First-principles data

PbSnIn4Zn2Sr2 (P4mm, tetragonal) (periodic 1/1 multilayer) was studied in r2SCAN meta-GGA, where its energy of formation equals -0.38 eV/atom.
Mo2SiGe3 (Amm2, orthorhombic) was studied in DFT (PBEsol), where its energy of formation equals -0.31 eV/atom.